Calculated properties

[HSE12s] Pt3Mn4 in R3, under an applied pressure of 10 GPa (remark: not the ground state): electronic density of states near the Fermi level (within about 0.2 eV) = 0.370 states/eV per atom, spin polarization ratio near the Fermi energy = -30.69 %, maximum atom-resolved spin moment = 4.462 μB
[PET-OMAD-S (machine-learned potential)] LuInSn2 in P4/nmm: elastic constant C44 = 14.49 GPa, Poisson's ratio (Voigt–Reuss–Hill average) = 0.369, isotropic aggregate V_P = 3.172 km s⁻¹, shear sound speed (polycrystalline) = 1.446 km s⁻¹, Debye characteristic temperature from elastic data = 168.1 K
[r2SCAN+rVV10] Ga2Al2N3Sb in Cm: formation energy from the elements = -0.5 eV per atom
[r2SCAN] Ti6ZnBi2 in P-62m: electronic density of states near the Fermi level (within about 0.2 eV) = 0.713 states/eV per atom
[MACE-MPA-0 (machine-learned potential)] Sc2GaAlN4 in I-4, -1.5% uniaxial strain along [110]: strain energy per atom = 1.169 meV/atom, applied uniaxial stress (σ > 0 for tension) = -2.002 GPa
[r2SCAN] Ba3SnO5 in P-43m, keeping the Ba3GeO5 lattice: Poisson's ratio (Voigt–Reuss–Hill average) = 0.408, isotropic aggregate V_P = 4.554 km s⁻¹, shear sound speed (polycrystalline) = 1.792 km s⁻¹, Debye characteristic temperature from elastic data = 225.8 K
[rev-vdW-DF2] Sc2MgGeO5 in P3m1: optical absorption threshold at 10 per micron = 2.745 eV, reflectivity at 589 nm = 19.42 %, 589 nm refractive index = 2.576, extinction coefficient k at 589 nm = 0.000, 193 nm refractive index = 2.158, extinction coefficient k at 193 nm = 1.779
[Stillinger-Weber (force field)] ordered Cd0.6Hg0.4Se in Imm2: Hill-averaged shear modulus G_H = 25.68 GPa, E_VRH = 66.30 GPa, Poisson's ratio (Voigt–Reuss–Hill average) = 0.291, isotropic aggregate V_P = 3.590 km s⁻¹, shear sound speed (polycrystalline) = 1.950 km s⁻¹, Debye characteristic temperature from elastic data = 213.7 K